Calculated properties

1. PdNiGeSi [Pmn21], (010) surface, 17.1 Å film: GGA-PBE avg. NN distance r_NN 2.386 angstrom, slab thickness between the outermost nuclei 16.30 angstrom, separation of the closest pair of atoms 2.285 angstrom
2. trigonal GeSSe [P3m1], 2D slab, 1L: PET-OMat-S+D3(BJ) (machine-learned potential) formation energy per atom -0.16 eV atom⁻¹
3. hexagonal KCoNiIn9 intermetallic [P-6m2]: GGA-PBE formation energy per atom -0.10 eV atom⁻¹
4. orthorhombic Ta2W3Ge2Si8 [Fmm2]: SevenNet-l3i5 (machine-learned potential) Voigt–Reuss–Hill shear modulus 93.18 GPa, E_VRH 243.1 GPa, VRH Poisson's ratio 0.304
5. monoclinic YSc2N3 (yttrium scandium nitride) [P2/m], neutral Y antisite on the Sc site (site 1 of 3), supercell size: 24 atoms, reference: pure elements: LAK (remark: doubtful: it includes the strain energy of another functional's geometry) formation energy E_f 0.59 eV
6. cubic B4P3N [P-43m]: HSE06@PBE calculated VBM–CBM gap 1.36 eV
7. Y2Bi2Se3Te3 [Cm]: r2SCAN+rVV10 (remark: doubtful: it includes the strain energy of another functional's geometry) formation energy per atom -1.17 eV atom⁻¹
8. orthorhombic GeSe [Pnma], neutral vacancy on the Ge sublattice, 32-atom simulation cell, +2% equibiaxial strain parallel to (100): SCAN (remark: doubtful) total spin magnetic moment of the cell 0.459 μ_B, max. atomic spin moment m_s 0.065 μ_B
9. rhombohedral AgAl intermetallic [R-3m], (10-11)-oriented surface, slab thickness = 7.7 Å: r²SCAN (remark: doubtful: it includes the strain energy of another functional's geometry) specific surface energy 0.92 J m-2
10. orthorhombic La3Sc intermetallic [Imm2], (100)-oriented surface, slab thickness = 3.6 Å: r²SCAN work function φ 2.63 eV
11. trigonal In2GaP3 (indium gallium phosphide) [P3m1], Mg-for-In substitution (site 2 of 2), 1 of 8 replaced: GGA-PBE substitutional energy 0.12 eV
12. tetragonal LaOCl (100) [P4/nmm], slab thickness = 10.2 Å: GGA-PBE conduction band minimum below the vacuum level 1.19 eV
13. Fe2CoPd [P4/mmm]: GGA-PBE N(E) within ~0.2 eV of E_F 0.724 states/eV per atom, mean Fermi speed 3.234 10⁵ m/s, spin polarization near E_F -58.70 %, Voigt–Reuss–Hill shear modulus 72.63 GPa, E_VRH 191.3 GPa, elastic modulus C11 275.0 GPa
14. monoclinic Li12Cl9I2Br [C2/m]: MACE-MPA-0 (machine-learned potential) atomic volume 19.3 Å^3/atom
15. Y2Sc3AlN6 [C2/m], (010) surface, 9.7 Å film: r²SCAN calculated smallest direct gap 1.057 eV
16. monoclinic GaAl2N3 (gallium aluminum nitride) [Cm], Hg-for-Al substitution (site 4 of 4), 1 of 12 replaced: SCAN total spin magnetic moment of the cell 1 μ_B, max. atomic spin moment m_s 0.297 μ_B
17. Fe5Co4Ni [Cmmm]: PET-OMat-S (machine-learned potential) formation energy per atom -0.03 eV atom⁻¹
18. tetragonal CoNiAl2 intermetallic [I4/mmm]: GGA-PBE incompressibility 162 GPa
19. tetragonal TeO2 (001) [P4_32_12], slab thickness = 7.4 Å: GGA-PBEsol avg. NN distance r_NN 1.899 angstrom, slab thickness between the outermost nuclei 5.758 angstrom, separation of the closest pair of atoms 1.897 angstrom
20. orthorhombic NbV2Si6 (niobium vanadium silicide) [C222]: PET-OMAD-S (machine-learned potential) atomic volume 13.1 Å^3/atom
21. hexagonal LiTlGe (lithium thallium germanide) [P6_3mc], (10-10)-oriented surface, slab thickness = 7.8 Å: GGA-PBEsol calculated VBM–CBM gap 0.00 eV
22. rock salt ZrC (001), slab thickness = 9.4 Å: GGA-PBE avg. NN distance r_NN 2.303 angstrom, slab thickness between the outermost nuclei 7.044 angstrom, separation of the closest pair of atoms 2.254 angstrom
23. tetragonal CaMoO4 (calcium molybdenum oxide) [I4_1/a], (001)-oriented surface, slab thickness = 8.3 Å: LDA ionization potential 7.67 eV
24. ilmenite CdSnO3 (0001), slab thickness = 9.9 Å: MACE-MPA-0 (machine-learned potential) specific surface energy 0.62 J m-2
25. Ga6AlInO12 [P1]: GGA-PBE average electron effective mass 0.24 mₑ
26. tetragonal SnGeO4 [I4_1/a]: SevenNet-l3i5 (machine-learned potential) atomic volume 10.8 Å^3/atom
27. monoclinic GaIn2P2As [Cm]: LAK (remark: doubtful: it includes the strain energy of another functional's geometry) formation energy per atom -0.45 eV atom⁻¹
28. tetragonal InGaAl2N4 (indium gallium aluminum nitride) [P-42m], Pb-for-Ga substitution, 1 of 4 replaced: r²SCAN calculated max. energy gap near E_F 1.124 eV, calculated gap between the highest occupied and lowest unoccupied levels 0.000 eV
29. BiSbTe3, 2D slab: PBE+D3(BJ) (remark: doubtful) conduction band minimum below the vacuum level 4.53 eV
30. tetragonal In2TeSe [P4/mmm], neutral Se self-interstitial, cell size N_atoms = 32: r²SCAN N(E) within ~0.4 eV of E_F 0.377 states/eV per atom
31. In3P2As [I-4m2], neutral In vacancy (next to 4 P), 30-atom cell, from the pure elements: SevenNet-0 (machine-learned potential) formation energy E_f 2.55 eV
32. monoclinic YSc4AlN6 (yttrium scandium aluminum nitride) [Pm]: PET-MAD-S 1.6+D3(BJ) (machine-learned potential) atomic volume 11.3 Å^3/atom